formula, symmetry, functional, magnetocrystalline anisotropy constant K (PBE) [MJ/m³], magnetocrystalline anisotropy energy per magnetic atom (PBE) [meV], PBE orbital magnetic moment of the most magnetic atom [μB]
tetragonal Mn3RhPt4 intermetallic, I4/mmm, PBE with spin-orbit coupling in second variation, 1.58, 0.386, 0.029
orthorhombic NbCo4Pt5 intermetallic, Pmmm, PBE with spin-orbit coupling in second variation, 0.29, 0.063, 0.154
trigonal manganese cobalt antimonide (MnCoSb2), P-3m1, PBE with spin-orbit coupling in second variation, -1.51, -0.358, 0.044
hexagonal Laves phase Mn2Co3Ge, -, PBE with spin-orbit coupling in second variation, 0.38, 0.037, 0.019